DFT results

Crystal, Symmetry, Case, Method, Calculated bandgap energy [eV]
PdPt3Si4, "P-1, no. 2", -1.5% [100] uniaxial strain, HISS+SOC, 0.00